Calculated properties

Calculations on Pd3Pb2Te2 in Pmmn with AM05 yield a density of states within about 0.4 eV of the Fermi level of 0.334 states/eV per atom. Calculations on Ti4GaC3 in P63/mmc with vdW-DF-cx yield a density of states within about 0.4 eV of the Fermi level of 0.264 states/eV per atom. Calculations on a neutral Se-on-Sn antisite defect (Se_Sn) (site 2 of 2) in Ta₂Sn₃Se₁₀ in P1̄, #2 (30-atom cell) with HSE06+D3(BJ) yield a density of states within about 0.4 eV of the Fermi level of 0.172 states/eV per atom. With TM, we obtain for BaSr₂Au₃O₆ in C2/m, #12 a density of states within about 0.4 eV of the Fermi level of 1.119 states/eV per atom and an energy of mixing from BaAuO2 and SrAuO2 in the R-3m structure of 1.376 meV/atom.